Calculated properties

## rupture of the Si–N linkage upon OH⁻ attack on Si(OH)3–NHSi(OH)3 (a molecular model of silicon nitride) in aqueous media, associative attack at 1 molar etchant, with 3 more water molecules included explicitly
ωB97M-V/SMD//B3LYP-D4 results
remark: this method missed its lab check
E_elec(PC) rel. to isolated reactants: -145.0 kJ/mol

## hydrogen interstitial defect in a-In-Zn-O, In/Zn = 1/5, in charge state -1, bonded as H–O(Zn)2 with O–Zn distances 1.96, 1.97 Å, next O 2.44 Å from H
r2SCAN results
remark: a learned potential made the glass; this method's wavenumbers just missed their lab check
harmonic O-H stretching frequency: 3704 cm⁻¹
interatomic distance of the O–H bond: 0.967 angstrom
Bader charge of H: 0.55 e

## hydrogen interstitial defect in a-In-Ga-O, In/Ga = 1/1, 180-atom supercell, sample 6
r2SCAN results
remark: a learned potential made the glass; the activation energy is too high, to judge by measurements
effective long-range hopping barrier with the deepest site as energy zero, charge +1: 1.45 eV

## amorphous oxide of Ga and Zn in the atomic ratio 5:1, Zn atom (bonded to 4 O; 3.47 Å from the defect) at interstitial H (charge -1; as a hydroxyl; nearest metals Ga at 2.4 Å, Ga at 2.4 Å, Zn at 2.9 Å, Ga at 2.9 Å and Ga at 3.3 Å)
r2SCAN results
remark: such values missed their lab check; a learned potential made the glass; metals trap two of the electrons, and in HSE06 such forms are almost never as stable as charge +1
QCC C_Q for Zn-67: 23.3 MHz
EFG asymmetry parameter η: 0.50